DFT results

We ran PET-OMat-S (machine-learned potential) on Mg₂Na₂SbP (space group P4/nmm) (2 + 2 superlattice) and found that its formation energy from the elements is -0.55 eV/atom. We ran DFT (PBEsol) on Hg₃Cd₃S₄Te₂ (space group P3m1) (remark: doubtful) and found that its κl,avg (300 K) is 0.825 W/m-K, its c-axis component of the lattice thermal conductivity tensor at 300 K is 0.369 W/m-K and its isotropic average of the lattice thermal conductivity tensor at 300 K in the absence of isotopic disorder is 0.833 W/m-K. When Al₅P₂As₃ (space group I4̄m2) is calculated with DFT-LDA, the mean atomic volume is 21.4 A^3/atom. When Cu2HgCl2Br2 (space group C2) is calculated with HSE06 hybrid DFT, the theoretical Eg^dir is 1.706 eV. We ran DFT-LDA on Ga₃InP₄ (space group P3m1) and found that its softest optical mode frequency at q = 0 (negative if unstable) is 50.90 cm⁻¹. When hcp iridium is calculated with HSEsol, the theoretical energy gap is 0.00 eV. When Ir (fcc, Fm-3m) is measured, the band gap is 0 eV (a metal, no gap). We ran DFT (PBEsol) on Ca₃MgO₄ (space group Pmmm) and found that its theoretical energy gap is 3.82 eV. When WTiC (space group Pmn2₁) is calculated with DFT-LDA, the formation energy from the elements is -0.54 eV/atom. We ran PBE0 on B₄P₂AsSb (space group P4̄m2) (-4.5% uniaxial strain along [001]) and found that its theoretical energy gap is 1.75 eV. When TaSiP (space group P4/nmm) is calculated with MACE-MPA-0 (machine-learned potential), the elastic tensor component C44 is 89.78 GPa, the ν (Hill average) is 0.248, the aggregate compressional wave velocity VP is 5.598 km/s, the vt (polycrystal) is 3.241 km/s and the θD from elastic constants is 435.0 K. When BiLi₂Rb₂Cs₂Sb (space group Pm) is calculated with r2SCAN meta-GGA, the mean bond length at the Sb site for 2-fold coordination is 2.679 Å and the mean bond length at the Bi site for 2-fold coordination is 2.744 Å. When GeSi3 (space group C2/m) is calculated with MACE-MPA-0 (machine-learned potential), the formation energy from the elements is 0.00 eV/atom. We ran DFT-LDA on AlCuRu₂ (space group P4/mmm) and found that its bulk modulus K is 246 GPa. We ran OFR2 on SrMg3Ge2 (space group Pn-3m) and found that its Mg₂Ge–Sr₂Ge mixing energy (Fm3̄m endmembers as reference) is 170.7 meV/atom. We ran TASK on CaPdF₆ (space group R3̄) and found that its theoretical Eg^dir is 2.684 eV. We ran sX-LDA on Zn₅Cd₃S₆Se₂ (space group P3m1) and found that its theoretical Eg^dir is 1.482 eV. When MgLiNaS₂ (space group P3m1) is calculated with PET-MAD-S 1.6 (machine-learned potential), the bulk modulus K is 37 GPa. When rock-salt InP (space group Fm-3m) (-2.25% uniaxial strain along [111]) is calculated with r2SCAN meta-GGA, the lattice constant a is 5.481 Å, the mass per unit volume is 5.886 g/cm³, the average nearest-neighbor distance ⟨dNN⟩ is 2.740 Å, the shortest In–neighbor distance in the first coordination shell is 2.740 Å, the maximum distance from In to its first-shell neighbors is 2.740 Å and the ⟨ε⊥⟩ is 0.707 %. Measurements on unstrained InP (F-43m) find a density of 4.79 g/cm³ (300 K). When Cu4SnPbTe6 (space group Cm) is calculated with PET-OMat-S (machine-learned potential), the mean atomic volume is 29.9 A^3/atom. We ran DFT (PBEsol) on CsAgPdO2 (space group C2/m) and found that its mean bond length between the Ag site and its 4 nearest neighbours is 2.658 Å. When Rh₂MoW (space group I4/mmm) is calculated with PET-OMAD-S (machine-learned potential), the arithmetic mean of the Voigt and Reuss shear moduli is 142.0 GPa, the polycrystalline Young's modulus (Hill) is 361.5 GPa, the elastic tensor component C11 is 374.4 GPa, the elastic tensor component C12 is 237.5 GPa, the elastic tensor component C13 is 177.2 GPa and the elastic tensor component C33 is 458.1 GPa. When W2SO5 (space group P4mm) is calculated with r2SCAN meta-GGA, the reciprocal of the direction-averaged inverse hole effective mass is 1.355 m_0 and the ω_max(Γ) of the simulation cell is 1059 cm⁻¹. When W₂TaNbSi₂ (space group Fmm2) is calculated with r2SCAN+SOC, the mean atomic volume is 15.2 A^3/atom. We ran r2SCAN+D4 on InRaO₆I (space group P312) (on the lattice of RaAlO6I) (remark: without LO-TO splitting) and found that its highest Γ-point phonon frequency is 757 cm⁻¹.